Simulation summary

rev-vdW-DF2 gives the reaction SiBr3Cl* → SiBr2Cl* + Br* on Si-terminated ZrSi2(021) (axes c < a < b) (remark: not checked against measurements) a ΔE_rxn (species adsorbed separately) of -1.84 eV.
r2SCAN predicts that a Zn atom (bonded to 4 O and 1 H; to 4 O without the defect; 2.13 Å from the defect) at interstitial H (charge -1; as H on metal; nearest metals Zn at 1.6 Å, In at 2.1 Å, Zn at 2.1 Å, Ga at 3.0 Å and In at 3.2 Å) in amorphous InGaZnO4 of low density (4.75 g/cm³) (remark: such values missed their lab check; a learned potential made the glass; usually not the lowest form at this charge) has a ⁶⁷Zn quadrupole coupling C_Q (eQV_zz/h) of 41.7 MHz and an EFG asymmetry parameter η of 0.52.
ωB97M-V//ωB97X-D3(BJ) predicts that gas-phase fragmentation of the NiCl(NH2)⁻ anion to NiCl⁻ and neutral NH2 (remark: not checked against measurements; a ground state's spin is unsure) has an energy of dissociation at 0 K of 3.72 eV.
r2SCAN+rVV10//rev-vdW-DF2 gives CCHCHCHC adsorbed on Co(0001) (remark: the same calculation in rev-vdW-DF2 missed its lab check) a ΔE_form (ref. CH4(g) and H2(g)) of 6.22 eV.
r2SCAN-D4/SMD//B3LYP-D4 with no outer waters gives the aqueous conversion of [Hf(C2H5NO2)(OH)4(H2O)] (distorted octahedral, singlet, ligand bound by 1 carboxyl O, protonated at amine N) to [Hf(C2H4NO2)(OH)3(H2O)] (octahedral, singlet, ligand bound by 1 amine N and 1 carboxyl O) (balanced by liquid water; ligand, in any protonation state: glycinate) (remark: not checked against measurements) a standard free energy change ΔG° at 25 °C of -11.6 kJ mol⁻¹.
r2SCAN predicts that an H atom (neighbours Zn at 1.77 Å (which has 4 O), Zn at 1.83 Å (3 O); nearest O at 2.49 and 2.50 Å) with the most spin in its sphere at interstitial H (charge 0; as H on metal; nearest metals Zn at 1.8 Å, Zn at 1.8 Å, Zn at 2.6 Å, Zn at 2.7 Å and Zn at 3.1 Å) in amorphous Ga-Zn oxide (Ga:Zn = 1:5) (remark: a learned potential made the glass; the structure isn't a minimum in HSE06; this form is never the stable one in HSE06) has a Fermi contact term of the ¹H hyperfine interaction of 628 MHz, a ¹H hyperfine coupling tensor principal component (smallest in magnitude) of 626 MHz, a ¹H HFCC (intermediate-magnitude principal component) of 628 MHz and a largest-magnitude eigenvalue of the ¹H hyperfine matrix of 630 MHz.
optB88-vdW//rev-vdW-DF2 predicts that cyclo[CH2CH2CH2CH2CH2CH]* + * → cyclo[CH2CH2CH2CH2CHCH]* + H* on TiN(100) (N/Ti-terminated) (remark: the same calculation in rev-vdW-DF2 missed its lab check) has an ETS − EIS, with the adsorbed reactant as initial state of 1.12 eV.
detailed balance with unit sticking on optB88-vdW//rev-vdW-DF2 gives Al(N(CH3)2)Cl2/CoAl(110) (Al/Co-terminated) (remark: the same calculation in rev-vdW-DF2 missed its lab check on binding energies; some starts fell apart, so it may be short-lived) a base-10 logarithm of the desorption rate constant in s⁻¹ at 200 °C of -6.0, a base-10 logarithm of the desorption rate constant in s⁻¹ at 300 °C of -1.9 and a base-10 logarithm of the desorption rate constant in s⁻¹ at 400 °C of 1.1.
B2GP-PLYP-D3(BJ)//ωB97X-D3(BJ) predicts that the gas-phase ion-pair formation e⁻ + GeH2(py) → GeH2⁻ + pyridine⁺ + e⁻ (py: pyridine) (remark: not checked against measurements) has a 0 K thermochemical threshold energy of 9.22 eV.
ωB97M-V//ωB97X-D3(BJ) predicts that gaseous MgCp(SH) (name: (cyclopentadienyl)(sulfanyl)magnesium) has a magnesium 3s content of the orbital containing the added electron in the relaxed negative ion of 60 %, a sulfur 3p content of the orbital containing the added electron in the relaxed negative ion of 9 %, a share of the attached electron's orbital in the relaxed anion not accounted for by the isolated atoms' occupied shells of 26 % and a root-mean-square (RMS) radius of the orbital occupied by the extra electron in the geometry-optimized anion of 2.8 Å.
DD-PBE0 on HSE06 geometries gives a silicon–nitrogen divacancy in beta-Si3N4 (charge 0, spin 1/2, on the N site with 3 Si at a mean 1.73 Å, about Cs symmetry, nucleus: N with 2 Si at 1.62 to 1.63 Å, 3.06 Å from the atom with the most spin, mean of 2 alike) a ¹⁴N isotropic hyperfine coupling constant of 7.58 MHz, an axial part b of the ¹⁴N hyperfine interaction (A∥ = a_iso + 2b) of 2.86 MHz, a ¹⁴N quadrupole coupling constant e²qQ/h of -0.83 MHz and a spin density integrated over the atom's Voronoi cell of 0.054 electrons.
ωB97M-V//ωB97X-D3(BJ) gives the breakup of the free negative ion CoClBr⁻ into CoCl and Br⁻ fragments (remark: not checked against measurements) an energy of dissociation at 0 K of 2.88 eV.